Simulation summary

GaAl3As3Sb in Pmm2 was studied in DFT (r2SCAN) (remark: without LO-TO splitting), where its highest Γ-point phonon frequency equals 378 cm⁻¹.

SrGe2S3 in P-3m1 was studied in PET-OMat-S (machine-learned potential), where its average volume per atom equals 23 Å^3/atom.

Within RPA@r²SCAN, ZrNi2P2 in I4/mmm, No. 139 is found to have a ΔH_f of -0.8 eV per atom.

Within hybrid DFT (HSE06), La2PtCuC in P4/mmm, No. 123 is found to have a calculated energy band gap of 0.0 eV.

Within DFT (r2SCAN), V3O4 in I4/mmm (remark: doubtful) is found to have a mass density of 5.243 g cm⁻³, a ⟨d_NN⟩ of 2.035 Å, a lattice parameter a of 4.069 Å, a c of 8.294 Å and an avg. NN distance at the V site (6 neighbors) of 2.044 Å.

wurtzite BeSe in P63mc (-1.5% biaxial strain in the (11-20) plane) was studied in DFT (r2SCAN), where its average volume per atom equals 17 Å^3/atom.

B4AsP3 in Cm, No. 8 was studied in hybrid DFT (HSE06), where its highest Γ-point phonon frequency of the simulation cell equals 813.4 cm⁻¹ and its mixing energy relative to BAs and BP in the P63mc structure equals 13.51 meV atom⁻¹.

Nb7Pt in I4/mmm, No. 139 (on the lattice of V7Pt) was studied in DFT (r2SCAN), where its min. optical phonon freq. at Γ (imag. as negative) equals 167.6 cm⁻¹.

Within PET-MAD-S 1.6 (machine-learned potential), MgScNO in P4/mmm (-2.4% uniaxial strain along [001]) is found to have an E_strained − E_unstrained of 6.395 meV atom⁻¹ and a stress along the uniaxial loading direction (positive for tension) of -8.339 GPa.

Within DFT (PBEsol), SrCdSi in P63/mmc, No. 194 is found to have a N(E) within ~0.2 eV of E_F of 0.218 states/eV per atom, a Voigt–Reuss–Hill shear modulus of 33.92 GPa, a modulus of elasticity (Hill average) of 82.15 GPa, an elastic stiffness coefficient c11 of 121.8 GPa, an elastic stiffness coefficient c12 of 33.63 GPa and an elastic stiffness coefficient c13 of 27.89 GPa.

Ag2HfSe3 in Imm2, No. 44 was studied in MACE-MPA-0 (machine-learned potential) (remark: without LO-TO splitting), where its highest Γ-point phonon frequency equals 237 cm⁻¹.

ordered Mg0.5Zn0.5O in P-3m1, No. 164 was studied in DFT (r2SCAN), where its average volume per atom equals 10 Å^3/atom.

Within DFT (r2SCAN), GaAl2BSb4 in Pmm2, No. 25 is found to have an average volume per atom of 26 Å^3/atom.

Within DFT (r2SCAN), Ag2Al in I4/mmm is found to have a mass density of 8.219 g cm⁻³, a ⟨d_NN⟩ of 2.736 Å, a lattice parameter a of 3.288 Å and an avg. NN distance at the Ag site (14 neighbors) of 2.963 Å. When Ag2Al (Mg type (hP2), P63/mmc) is measured, the density is 8.12 g/cm³.

cobalt monosilicide in Immm, No. 71 was studied in hybrid DFT (HSE06), where its min. optical phonon freq. at Γ (imag. as negative) equals 189.9 cm⁻¹.

Hf2TiFe6Sn3 in Immm, No. 71 was studied in DFT (LDA) (remark: doubtful: it includes the strain energy of another functional's geometry), where its ΔH_f equals -0.4 eV per atom.

Within WC, ordered Mg0.75Zn0.25O in Pmm2, No. 25 (-1.5% biaxial strain in the (001) plane) is found to have an E_strained − E_unstrained of 2.927 meV atom⁻¹ and a direction-averaged in-plane stress σ_ip (positive for tension) of -2.750 GPa.

Within EAM (force field), W2AgCuAl8 in P312, No. 149 (remark: doubtful: it relaxed to a cell whose proportions differ from the given one's by over 8%; without LO-TO splitting) is found to have a highest Γ-point phonon frequency of 286 cm⁻¹.

Within MACE-MPA-0 (machine-learned potential), NiZrO3 in R-3, No. 148 (+1.5% biaxial strain in the (10-10) plane, other dimensions held) is found to have a min. optical phonon freq. at Γ (imag. as negative) of 143.1 cm⁻¹.

Within SG4, ZnLa3O in Pm-3m is found to have a bulk modulus of 69 GPa.

Ag2MgGeSe2Te2 in C2, No. 5 was studied in SevenNet-0 (machine-learned potential), where its Voigt–Reuss–Hill shear modulus equals 8.11 GPa, its modulus of elasticity (Hill average) equals 22.81 GPa, its Poisson's ratio from the Hill-averaged bulk and shear moduli equals 0.405, its aggregate compressional wave velocity V_P equals 3.169 km s⁻¹, its isotropic aggregate V_S equals 1.264 km s⁻¹ and its Debye temperature (elastic) equals 137.7 K.

Within DFT (r2SCAN), RbBaBi in P63/mmc, No. 194 is found to have an average volume per atom of 42 Å^3/atom.

Within r²SCAN+D3(BJ), Cs2LiRhF6 in P-3m1, No. 164 is found to have a static dielectric constant of 7.

ordered Mg1.5Zn0.5SnO4 in R-3m, No. 166 was studied in DFT (r2SCAN), where its mass density equals 5.278 g cm⁻³, its ⟨d_NN⟩ equals 2.002 Å, its lattice parameter a equals 6.084 Å, its c equals 14.83 Å and its avg. NN distance at the Sn site (4 neighbors) equals 1.969 Å.